r2SCAN+SOC predicts that C<sub>15</sub>H<sub>19</sub>NO<sub>3</sub> in P2<sub>1</sub> has a r2SCAN gap with the coupling of 4.33 eV.
r2SCAN+U gives BaLa3Cr3TiO12 in P2/c a formation energy of -3.24 eV/atom.
r²SCAN gives CaMgIn in I4/mmm a permittivity at 633 nm (ε1) of -6.7 and a permittivity at 633 nm (ε2) of 13.
HSE06 predicts that K<sub>2</sub>Am<sub>2</sub>Ti<sub>3</sub>O<sub>10</sub> in Fmm2 has a calculated band gap of 2.60 eV.
r2SCAN+rVV10 predicts that Rb<sub>2</sub>BaSnSb<sub>2</sub> in Pmc2<sub>1</sub> has a mean Bader charge (Rb) of 0.71 e, a mean Bader charge (Ba) of 1.28 e, a mean Bader charge (Sn) of -0.09 e and a mean Bader charge (Sb) of -1.30 e.
r2SCAN+rVV10 gives Bi<sub>2</sub>CuTiS<sub>5</sub> in Cmc2<sub>1</sub> a resistivity times mean free path along worst axis of 123 ×10⁻¹⁶ Ω m² and a spin polarisation of current of 4 %.
HSE06 predicts that Ti2VO5 in Cmcm has a sizes of the largest moments within atomic spheres (V) of 1.77 μB and a sizes of the largest moments within atomic spheres (Ti) of 0.25 μB.
r2SCAN+rVV10 predicts that CsKHgBr<sub>4</sub> in P2<sub>1</sub>/m has a hole mass (along b) of 0.42 m_e, a hole mass (at 8° from c) of 22 m_e and a hole mass (at 8° from the normal to the bc plane) of 46 m_e.